r²SCAN predicts that triclinic Pd2Au8InSn in #2 (-2.25% biaxial strain parallel to (001), zero out-of-plane strain) has a calculated band gap of 0.00 eV.

HSE06 gives tetragonal LaScOSe2 in #129 (in the LaInOSe2 lattice) a calculated band gap of 1.03 eV.

rev-vdW-DF2 gives monoclinic C6H8As2O4S in #11 a calculated band gap of 1.11 eV.

SG4 gives orthorhombic Au6Cu5 in #71 a calculated band gap of 0.00 eV.